Calculated properties

## Si3H8(ads) on Si-terminated TiSi2(111), C54 phase
rev-vdW-DF2 results
remark: this method missed its lab check; some starts fell apart, so it may be short-lived
chemisorption or physisorption energy (negative if bound): -0.80 eV
E_f (vs. SiH4(g), H2(g)): -0.64 eV

## V_O with added N near the a-Al2O3/a-InGaZnO4 interface, z = 5.1 Å into amorphous Al2O3, with z = 0 at interface 1
hybrid DFT (HSE06) results
remark: one site in one model; not checked against measurements
binding energy of N relative to a free N atom (positive if bound), charge state +1 before and after binding: 4.33 eV
binding energy of N relative to a free N atom (positive if bound), charge state 0 before and after binding: 6.04 eV

## MoP (space group P-6m2), free-standing 4.93 nm thick (0001) film, 31 atomic layers, both faces Mo-terminated
PBEsol on rescaled r2SCAN geometries results
remark: this method missed its lab check on elements' work functions
workfunction ϕ: 4.17 eV

## rock-salt magnesium oxide, B on the Mg site, q = +1, B relaxed off-site, no electron–phonon scattering, defect density 1e20 cm⁻³
HSE06 (partly with r2SCAN force constants) + T-matrix and Boltzmann transport results
remark: the same calculation in r2SCAN missed its lab check on dopants that give free carriers; the defect's scattering is probably a little low
phonon thermal conductivity degradation (T = 300 K): 25 %
increase in thermal resistivity at 300 K: 6.1 m K/kW

## amorphous oxide of In and Ga in the atomic ratio 3:1, O atom (bonded to 2 In and 1 Ga; 3.40 Å from the defect) at an O vacancy (charge 0; the missing O was bonded to 2 In and 1 Ga; nearest metals Ga at 1.6 Å, In at 2.2 Å, In at 2.6 Å, Ga at 3.0 Å and In at 3.6 Å)
HSE06 on r2SCAN geometries results
remark: such values missed their lab check; a learned potential made the glass
¹⁷O C_Q: 4.83 MHz

## O2 adsorbed on Co(0001) precovered with 1 ML H in fcc hollows, molecular adsorbate, areal density 1.19 nm⁻²
vdW-DF2 results
remark: not checked against measurements; at best metastable, as a reacted form is lower in r2SCAN+rVV10
E_slab+ads − E_slab − E_ads,free: -0.13 eV

## amorphous InGaZnO_x (In/Ga/Zn molar ratio 1/1/2), O atom (bonded to 2 In and 2 Zn; 3.19 Å from the defect) at an O vacancy holding one H (charge +1; as H on metal; the missing O was bonded to 1 In, 1 Ga and 2 Zn; nearest metals In at 2.0 Å, Zn at 2.3 Å, Zn at 2.4 Å, Ga at 2.7 Å and Zn at 3.5 Å)
DFT (r2SCAN) results
remark: not checked against measurements; a learned potential made the glass; includes a lasting rearrangement of the glass; without the cell's charged background, about 0.2 eV higher per unit of positive charge; with the core hole its sign may differ
initial-state O 1s binding energy relative to the average for oxygen in the defect-free film: 0.45 eV
initial-state O 1s core-level shift (CLS) from the same atom's binding energy in the pristine structure: 0.00 eV

## aqueous cleavage of the Si-O bond of Si(CH2Cl)(OH)2-OSiH3 (a cluster model of a low-k film or a silane's monolayer) by HF with H3O⁺, 3 additional explicit water molecules, 1 M preassociated etchant, associative pathway
ωB97M-V/SMD//B3LYP-D4 results
remark: this method missed its lab check; the change with temperature is unreliable
Δ‡G at 80 °C (greatest increase from the reactants or any preceding local minimum): 79.9 kJ mol⁻¹
log10 of the per-bond transition state theory rate in s⁻¹ at 80 °C with 1 M preformed etchant complex: 1.0